Relaxed structures from a DFT study of Zn at the coincidence interface of Cu(111) with Ti(0001)

They can include metastable forms and reference structures, such as a clean host or a free molecule. Learned potentials proposed many of the starting structures, and made any amorphous part.

A slab (Cu84Ti36Zn, net moment 7.1 μB), relaxed in r2SCAN with the first 21 atoms held:
121
Lattice="7.5846 4.379 0 -7.5846 4.379 0 0 0 34.55" pbc="T T F"
Ti -0.796 1.485 13.37
Ti -3.325 2.944 13.371
Ti 1.732 2.944 13.371
Ti -5.853 4.404 13.387
Ti -0.796 4.404 13.387
Ti 4.26 4.404 13.387
Ti -3.324 5.863 13.37
Ti 1.732 5.863 13.37
Ti -0.796 7.323 13.371
Cu -2.06 2.221 15.617
Cu 0.474 2.211 15.617
Cu 2.997 2.221 15.617
Cu -3.33 4.401 15.617
Cu 1.726 4.401 15.617
Cu 6.783 4.401 15.617
Cu -2.054 6.59 15.617
Cu 0.468 6.6 15.617
Cu 3.002 6.59 15.617
Cu -5.853 4.404 15.825
Cu -0.796 4.404 15.825
Cu 4.26 4.404 15.825
Zn -5.801 4.425 4.524
Ti 0.062 2.916 6.43
Ti -2.516 4.403 6.416
Ti 0.06 5.888 6.439
Ti -2.471 1.502 6.495
Ti -7.532 4.404 6.543
Ti 2.549 4.404 6.476
Ti -2.47 7.303 6.489
Ti 2.579 1.489 6.577
Ti -5.008 2.943 6.564
Ti -0.804 4.4 8.633
Ti -0.789 1.496 8.704
Ti -3.306 2.961 8.706
Ti 1.713 2.962 8.708
Ti 4.251 4.399 8.666
Ti -3.299 5.848 8.708
Ti 1.719 5.851 8.706
Ti -0.793 7.314 8.703
Ti -5.859 4.401 8.775
Ti -2.493 1.463 11.149
Ti 0.037 2.961 11.132
Ti 5.093 2.964 11.149
Ti -2.46 4.401 11.133
Ti 2.599 4.402 11.149
Ti 0.036 5.845 11.132
Ti -5.016 2.957 11.15
Ti -7.52 4.402 11.151
Ti -5.017 5.849 11.151
Cu -0.792 1.486 17.743
Cu -3.32 5.865 17.743
Cu 1.736 5.865 17.743
Cu 1.736 1.506 17.784
Cu -4.569 3.666 17.784
Cu -2.073 3.667 17.786
Cu 0.488 3.666 17.784
Cu 2.983 3.666 17.786
Cu 5.544 3.666 17.784
Cu -0.792 5.885 17.785
Cu 4.264 5.885 17.784
Cu 0.455 8.046 17.786
Cu 0.47 0.758 19.836
Cu -0.792 2.943 19.836
Cu 4.265 2.943 19.835
Cu -4.582 5.137 19.835
Cu -2.058 5.137 19.836
Cu 0.474 5.137 19.835
Cu 2.998 5.137 19.836
Cu 5.53 5.137 19.835
Cu 1.736 7.322 19.836
Cu -3.321 2.947 19.853
Cu 1.736 2.947 19.853
Cu -0.792 7.326 19.853
Cu -2.056 2.216 21.907
Cu 0.47 2.216 21.906
Cu 3.001 2.216 21.907
Cu -5.849 4.406 21.902
Cu -3.321 4.407 21.907
Cu -0.793 4.405 21.902
Cu 1.735 4.407 21.907
Cu 4.264 4.405 21.902
Cu 6.792 4.407 21.907
Cu -2.058 6.595 21.906
Cu 0.473 6.594 21.907
Cu 2.998 6.595 21.906
Cu -0.79 1.488 23.973
Cu 1.738 1.488 23.971
Cu -4.582 3.678 23.971
Cu -2.054 3.678 23.971
Cu 0.474 3.678 23.971
Cu 3.002 3.678 23.971
Cu 5.53 3.678 23.971
Cu -3.318 5.867 23.973
Cu -0.79 5.867 23.971
Cu 1.739 5.867 23.973
Cu 4.266 5.867 23.971
Cu 0.474 8.056 23.971
Cu 0.477 0.76 26.03
Cu -3.315 2.949 26.03
Cu -0.787 2.95 26.03
Cu 1.741 2.949 26.03
Cu 4.269 2.95 26.03
Cu -4.579 5.139 26.03
Cu -2.051 5.139 26.03
Cu 0.477 5.139 26.03
Cu 3.005 5.139 26.03
Cu 5.533 5.139 26.03
Cu -0.787 7.328 26.03
Cu 1.741 7.329 26.03
Cu -2.051 2.22 28.072
Cu 0.477 2.219 28.072
Cu 3.005 2.219 28.072
Cu -5.844 4.409 28.072
Cu -3.315 4.409 28.072
Cu -0.787 4.409 28.072
Cu 1.741 4.409 28.072
Cu 4.269 4.409 28.072
Cu 6.797 4.409 28.072
Cu -2.051 6.598 28.072
Cu 0.477 6.598 28.072
Cu 3.005 6.598 28.072

A slab (Cu84Ti36Zn, net moment 7.8 μB), relaxed in r2SCAN with the first 21 atoms held:
121
Lattice="7.5846 4.379 0 -7.5846 4.379 0 0 0 34.55" pbc="T T F"
Ti -0.796 1.485 13.37
Ti -3.325 2.944 13.371
Ti 1.732 2.944 13.371
Ti -5.853 4.404 13.387
Ti -0.796 4.404 13.387
Ti 4.26 4.404 13.387
Ti -3.324 5.863 13.37
Ti 1.732 5.863 13.37
Ti -0.796 7.323 13.371
Cu -2.06 2.221 15.617
Cu 0.474 2.211 15.617
Cu 2.997 2.221 15.617
Cu -3.33 4.401 15.617
Cu 1.726 4.401 15.617
Cu 6.783 4.401 15.617
Cu -2.054 6.59 15.617
Cu 0.468 6.6 15.617
Cu 3.002 6.59 15.617
Cu -5.853 4.404 15.825
Cu -0.796 4.404 15.825
Cu 4.26 4.404 15.825
Zn -0.266 0.542 4.581
Ti -2.417 1.473 6.409
Ti 2.52 1.461 6.393
Ti 0.034 2.882 6.406
Ti -5.037 2.972 6.421
Ti 5.159 2.982 6.39
Ti 0.038 5.908 6.424
Ti -2.494 4.422 6.553
Ti 2.57 4.412 6.595
Ti -7.528 4.387 6.889
Ti -3.352 2.874 8.673
Ti 1.688 2.869 8.691
Ti -0.719 4.391 8.668
Ti 4.349 4.405 8.687
Ti -3.368 5.946 8.663
Ti 1.687 5.947 8.695
Ti -0.853 1.586 8.804
Ti -5.697 4.407 8.786
Ti -0.876 7.194 8.792
Ti -7.513 4.394 11.104
Ti -2.465 4.405 11.109
Ti 2.593 4.402 11.128
Ti -2.5 1.47 11.152
Ti -5.011 2.954 11.158
Ti 0.042 2.967 11.152
Ti 5.083 2.961 11.153
Ti 0.041 5.836 11.159
Ti -5.017 5.854 11.154
Cu -0.792 1.486 17.744
Cu -3.32 5.865 17.744
Cu 1.736 5.865 17.744
Cu 1.736 1.505 17.785
Cu -4.569 3.666 17.784
Cu -2.073 3.666 17.786
Cu 0.487 3.666 17.784
Cu 2.983 3.666 17.786
Cu 5.544 3.666 17.784
Cu -0.793 5.884 17.785
Cu 4.264 5.884 17.785
Cu 0.455 8.045 17.786
Cu 0.47 0.758 19.836
Cu -0.792 2.943 19.836
Cu 4.264 2.943 19.835
Cu -4.583 5.137 19.835
Cu -2.058 5.137 19.836
Cu 0.474 5.137 19.836
Cu 2.998 5.137 19.836
Cu 5.53 5.137 19.836
Cu 1.736 7.322 19.835
Cu -3.321 2.946 19.853
Cu 1.736 2.946 19.853
Cu -0.793 7.325 19.853
Cu -2.056 2.215 21.907
Cu 0.47 2.215 21.906
Cu 3 2.215 21.907
Cu -5.849 4.405 21.902
Cu -3.321 4.407 21.907
Cu -0.793 4.405 21.902
Cu 1.735 4.407 21.907
Cu 4.263 4.405 21.902
Cu 6.791 4.407 21.907
Cu -2.058 6.594 21.907
Cu 0.472 6.594 21.907
Cu 2.998 6.594 21.906
Cu -0.79 1.488 23.973
Cu 1.738 1.488 23.971
Cu -4.583 3.678 23.971
Cu -2.054 3.677 23.971
Cu 0.474 3.678 23.971
Cu 3.002 3.677 23.971
Cu 5.53 3.678 23.971
Cu -3.318 5.867 23.973
Cu -0.79 5.866 23.971
Cu 1.738 5.867 23.973
Cu 4.266 5.867 23.971
Cu 0.474 8.056 23.971
Cu 0.477 0.76 26.03
Cu -3.315 2.949 26.03
Cu -0.787 2.949 26.03
Cu 1.741 2.949 26.03
Cu 4.269 2.949 26.03
Cu -4.579 5.139 26.03
Cu -2.051 5.139 26.03
Cu 0.477 5.139 26.03
Cu 3.005 5.139 26.03
Cu 5.533 5.139 26.03
Cu -0.787 7.328 26.03
Cu 1.741 7.328 26.03
Cu -2.052 2.219 28.072
Cu 0.477 2.219 28.072
Cu 3.005 2.219 28.072
Cu -5.844 4.409 28.072
Cu -3.316 4.409 28.072
Cu -0.787 4.409 28.072
Cu 1.741 4.409 28.072
Cu 4.269 4.409 28.072
Cu 6.797 4.409 28.072
Cu -2.052 6.598 28.072
Cu 0.477 6.598 28.072
Cu 3.005 6.598 28.072

A slab (Cu83Ti36Zn, net moment 9.8 μB), relaxed in r2SCAN with the first 21 atoms held:
120
Lattice="7.5846 4.379 0 -7.5846 4.379 0 0 0 34.55" pbc="T T F"
Ti -0.796 1.485 13.37
Ti -3.325 2.944 13.371
Ti 1.732 2.944 13.371
Ti -5.853 4.404 13.387
Ti -0.796 4.404 13.387
Ti 4.26 4.404 13.387
Ti -3.324 5.863 13.37
Ti 1.732 5.863 13.37
Ti -0.796 7.323 13.371
Cu -2.06 2.221 15.617
Cu 0.474 2.211 15.617
Cu 2.997 2.221 15.617
Cu -3.33 4.401 15.617
Cu 1.726 4.401 15.617
Cu 6.783 4.401 15.617
Cu -2.054 6.59 15.617
Cu 0.468 6.6 15.617
Cu 3.002 6.59 15.617
Cu -5.853 4.404 15.825
Cu -0.796 4.404 15.825
Cu 4.26 4.404 15.825
Ti -2.479 1.486 6.497
Ti -5.007 2.94 6.493
Ti 0.049 2.94 6.492
Ti -7.54 4.402 6.497
Ti -2.484 4.402 6.497
Ti 2.572 4.402 6.497
Ti -5.007 5.865 6.497
Ti 0.049 5.865 6.497
Ti -2.479 7.318 6.493
Ti -0.794 1.485 8.697
Ti -3.326 2.943 8.697
Ti 1.731 2.942 8.697
Ti -5.85 4.4 8.691
Ti -0.794 4.401 8.691
Ti 4.263 4.401 8.691
Ti -3.323 5.864 8.697
Ti 1.734 5.864 8.697
Ti -0.798 7.322 8.697
Ti -2.491 1.468 11.146
Ti -5.018 2.959 11.146
Ti 0.039 2.959 11.145
Ti 5.095 2.959 11.146
Ti -7.519 4.402 11.146
Ti -2.463 4.402 11.146
Ti 2.594 4.402 11.146
Ti -5.019 5.847 11.146
Ti 0.037 5.847 11.146
Cu -0.792 1.487 17.743
Cu -3.32 5.865 17.744
Cu 1.736 5.866 17.743
Cu 1.736 1.506 17.784
Cu -4.568 3.667 17.785
Cu -2.073 3.667 17.786
Cu 0.488 3.666 17.784
Cu 2.983 3.667 17.786
Cu 5.544 3.666 17.784
Cu -0.792 5.885 17.784
Cu 4.265 5.885 17.784
Cu 0.455 8.046 17.786
Cu 0.471 0.759 19.835
Cu -0.791 2.944 19.834
Cu 4.265 2.944 19.835
Cu -4.583 5.138 19.835
Cu -2.058 5.137 19.835
Cu 0.475 5.137 19.835
Cu 3 5.138 19.835
Cu 5.531 5.138 19.835
Cu 1.737 7.323 19.835
Cu -3.32 2.947 19.853
Cu 1.736 2.947 19.853
Cu -0.792 7.325 19.853
Cu -2.054 2.216 21.906
Cu 0.471 2.216 21.905
Cu 3.001 2.217 21.908
Cu -5.85 4.406 21.903
Cu -3.323 4.409 21.905
Cu -0.792 4.406 21.901
Cu 1.739 4.41 21.905
Cu 4.266 4.406 21.903
Cu 6.793 4.405 21.905
Cu -2.058 6.593 21.907
Cu 0.474 6.594 21.908
Cu 3 6.596 21.907
Cu -0.791 1.478 23.967
Cu 1.737 1.486 23.973
Cu -4.587 3.678 23.973
Cu -2.063 3.681 23.965
Cu 0.48 3.681 23.964
Cu 3.004 3.678 23.973
Cu 5.529 3.673 23.973
Cu -3.323 5.868 23.975
Cu -0.792 5.866 23.973
Cu 1.74 5.868 23.975
Cu 4.264 5.865 23.973
Cu 0.472 8.052 23.973
Cu 0.483 0.749 26.039
Cu -3.329 2.948 26.039
Zn -0.788 2.949 26.042
Cu 1.753 2.948 26.038
Cu 4.268 2.948 26.037
Cu -4.579 5.138 26.038
Cu -2.058 5.149 26.039
Cu 0.482 5.15 26.039
Cu 3.004 5.138 26.038
Cu 5.526 5.128 26.039
Cu -0.788 7.329 26.038
Cu 1.74 7.328 26.037
Cu -2.058 2.216 28.105
Cu 0.482 2.216 28.105
Cu 3.008 2.217 28.083
Cu -5.841 4.407 28.083
Cu -3.314 4.407 28.085
Cu -0.788 4.415 28.105
Cu 1.738 4.407 28.085
Cu 4.265 4.407 28.082
Cu 6.797 4.411 28.085
Cu -2.052 6.602 28.083
Cu 0.476 6.602 28.083
Cu 3.001 6.596 28.083

A slab (Cu84Ti36Zn, net moment 7.8 μB), relaxed in r2SCAN with the first 21 atoms held:
121
Lattice="7.5846 4.379 0 -7.5846 4.379 0 0 0 34.55" pbc="T T F"
Ti -0.796 1.485 13.37
Ti -3.325 2.944 13.371
Ti 1.732 2.944 13.371
Ti -5.853 4.404 13.387
Ti -0.796 4.404 13.387
Ti 4.26 4.404 13.387
Ti -3.324 5.863 13.37
Ti 1.732 5.863 13.37
Ti -0.796 7.323 13.371
Cu -2.06 2.221 15.617
Cu 0.474 2.211 15.617
Cu 2.997 2.221 15.617
Cu -3.33 4.401 15.617
Cu 1.726 4.401 15.617
Cu 6.783 4.401 15.617
Cu -2.054 6.59 15.617
Cu 0.468 6.6 15.617
Cu 3.002 6.59 15.617
Cu -5.853 4.404 15.825
Cu -0.796 4.404 15.825
Cu 4.26 4.404 15.825
Zn 2.239 3.882 4.577
Ti 2.557 1.543 6.407
Ti 0.103 2.951 6.409
Ti 5.042 2.959 6.393
Ti 0.098 5.819 6.391
Ti 5.069 5.829 6.423
Ti 2.561 7.271 6.424
Ti -7.556 4.382 6.555
Ti -2.494 4.391 6.596
Ti 2.577 4.415 6.886
Ti -0.828 1.552 8.676
Ti -3.374 2.856 8.694
Ti -5.778 4.41 8.668
Ti -0.712 4.399 8.688
Ti -3.373 5.935 8.694
Ti -0.845 7.236 8.662
Ti 1.67 2.837 8.803
Ti 4.412 4.394 8.784
Ti 1.649 5.99 8.793
Ti -7.523 4.397 11.11
Ti -2.465 4.399 11.128
Ti 2.598 4.406 11.102
Ti -2.486 1.472 11.16
Ti -5.015 2.969 11.158
Ti 0.028 2.956 11.152
Ti 5.096 2.95 11.153
Ti -5.018 5.838 11.153
Ti 0.024 5.843 11.153
Cu -0.792 1.486 17.744
Cu -3.32 5.865 17.744
Cu 1.736 5.865 17.744
Cu 1.736 1.505 17.785
Cu -4.569 3.666 17.784
Cu -2.073 3.666 17.786
Cu 0.488 3.666 17.785
Cu 2.983 3.666 17.786
Cu 5.544 3.666 17.784
Cu -0.792 5.884 17.785
Cu 4.264 5.884 17.785
Cu 0.455 8.045 17.786
Cu 0.47 0.758 19.836
Cu -0.792 2.943 19.835
Cu 4.264 2.943 19.835
Cu -4.583 5.137 19.835
Cu -2.058 5.137 19.836
Cu 0.474 5.137 19.836
Cu 2.998 5.137 19.836
Cu 5.53 5.137 19.835
Cu 1.736 7.322 19.835
Cu -3.321 2.946 19.853
Cu 1.736 2.946 19.853
Cu -0.792 7.325 19.853
Cu -2.056 2.215 21.907
Cu 0.47 2.215 21.906
Cu 3.001 2.215 21.907
Cu -5.849 4.405 21.902
Cu -3.321 4.407 21.907
Cu -0.793 4.405 21.902
Cu 1.735 4.407 21.907
Cu 4.263 4.405 21.902
Cu 6.792 4.407 21.907
Cu -2.058 6.594 21.906
Cu 0.472 6.594 21.907
Cu 2.998 6.594 21.906
Cu -0.79 1.488 23.973
Cu 1.738 1.487 23.971
Cu -4.582 3.678 23.971
Cu -2.054 3.677 23.971
Cu 0.474 3.677 23.971
Cu 3.002 3.677 23.971
Cu 5.53 3.677 23.971
Cu -3.318 5.867 23.973
Cu -0.79 5.866 23.97
Cu 1.739 5.867 23.973
Cu 4.266 5.866 23.971
Cu 0.474 8.056 23.971
Cu 0.477 0.76 26.03
Cu -3.315 2.949 26.03
Cu -0.787 2.949 26.03
Cu 1.741 2.949 26.03
Cu 4.269 2.949 26.03
Cu -4.579 5.139 26.03
Cu -2.051 5.138 26.03
Cu 0.477 5.139 26.03
Cu 3.005 5.138 26.03
Cu 5.533 5.139 26.03
Cu -0.787 7.328 26.03
Cu 1.741 7.328 26.03
Cu -2.051 2.219 28.072
Cu 0.477 2.219 28.072
Cu 3.005 2.219 28.072
Cu -5.844 4.409 28.072
Cu -3.315 4.409 28.072
Cu -0.787 4.409 28.072
Cu 1.741 4.409 28.072
Cu 4.269 4.409 28.072
Cu 6.797 4.409 28.072
Cu -2.051 6.598 28.072
Cu 0.477 6.598 28.072
Cu 3.005 6.598 28.072
